Calculated properties

tetragonal LuPb₂AsO₆ [P4/mmm], at p = 10 GPa
functional: GGA-PBE
calculated electronic band gap: 0.00 eV

Pb10S9Se [C2/m], +3% uniaxial strain along [001]
functional: r²SCAN
maximum distance from S to its first-shell neighbors: 3.028 Å
mean lateral strain ε_lat: -0.918 %

tetragonal CSi₅ [I4̄m2], [100]–[001] shear strain: +1.5%
functional: GGA-PBEsol
mean nearest-neighbour (NN) spacing: 2.156 Å
shortest bond length from Si to its first coordination sphere: 2.029 Å
maximum distance from Si to its first-shell neighbors: 2.304 Å

rhombohedral scandium indium gallium oxide (ScIn₂GaO₆) [R3]
functional: DFT-LDA
calculated smallest direct gap: 2.744 eV

Sb2O5 [P21/c]
functional: B3LYP
calculated electronic band gap: 2.09 eV
experiment: Sb2O5 (phase not stated): band gap 3.0 eV (anodic passive film on the metal)

delafossite CuInO2 [R-3m], +0.5% biaxial strain in the (10-10) plane
functional: PET-OMat-S (machine-learned potential)
strain-induced change in total energy: 0.535 meV per atom
average of the two in-plane principal stresses (tension taken as positive): 1.204 GPa

hexagonal ordered InSe₀.₅S₀.₅ [P6̄m2]
functional: PBE+D3(BJ)
C13: 12.48 GPa
C33: 36.40 GPa
C44: 10.76 GPa

tetragonal cobalt nickel silicide (CoNi₃Si₈) [P4/mmm]
functional: GGA-PBE
formation enthalpy: -0.40 eV/atom